{"formula": "Y5TeSe4", "sg": "C2/m", "xc": "r2SCAN", "net spin moment [μ_B/atom]": 0.0}
{"formula": "LaIn5", "sg": "Immm", "xc": "r2SCAN", "net spin moment [μ_B/atom]": 0.0}
{"formula": "GaAlSb2", "sg": "P-4m2", "xc": "r2SCAN", "net spin moment [μ_B/atom]": 0.0}
{"formula": "Ce3Th4O14", "sg": "C2/m", "xc": "r2SCAN", "net spin moment [μ_B/atom]": 0.0}
{"formula": "MgCdSi2As4", "sg": "I-4", "xc": "r²SCAN+rVV10", "net spin moment [μ_B/atom]": 0.0}
{"formula": "Y4Mg3Sn", "sg": "R-3m", "xc": "r²SCAN+rVV10", "net spin moment [μ_B/atom]": 0.0}
{"formula": "Ca2TcN3", "sg": "C2/c", "xc": "r2SCAN", "net spin moment [μ_B/atom]": 0.0}
{"formula": "LaZnGe", "sg": "P63/mmc", "xc": "r2SCAN", "net spin moment [μ_B/atom]": 0.0}